Simulation summary

MgY2SiN4 in I-42m by PBEsol (remark: without LO-TO splitting) → maximum zone-center phonon frequency (no LO-TO splitting) 734 cm^-1
Sr2ZrNbO6 in I4/m by SevenNet-0 (machine-learned potential) (remark: without LO-TO splitting) → maximum zone-center phonon frequency (no LO-TO splitting) 682 cm^-1